DFT results

formula  symmetry  theory  magnetic moment [μB/atom]
CoO3Sb  Pbcm  r²SCAN+U+rVV10  0.00
AgAu2BiO  P-1  r²SCAN+rVV10  0.00
Ni2O5Sn  P2/c  r²SCAN+U+rVV10  0.25
Sn2GeO4  Pbam  r²SCAN+rVV10  0.00
SnGeO  Ama2  r²SCAN+rVV10  0.00
O5RuV  C2/c  r²SCAN+rVV10  0.00
Zr3Pd4As4  Pm  r2SCAN meta-GGA  0.00
Tl3In2O5(OH)5  Pm  r²SCAN+rVV10  0.00
Fe5Si  P-3m1  r2SCAN meta-GGA  2.08
MgCdTe2  P-421m  r²SCAN+rVV10  0.00
AlLaO5Zr  C2/c  r2SCAN meta-GGA  0.00
Cu4HfO4  Pcca  r2SCAN meta-GGA  0.00
Al2O6W  P42/mnm  r²SCAN+U  0.00
Bi2CaO6Si  P212121  r²SCAN+rVV10  0.00
Co3Ge3Mo2Sc  Imm2  r²SCAN+rVV10  0.00
CoMn2Si3  P212121  r2SCAN meta-GGA  0.69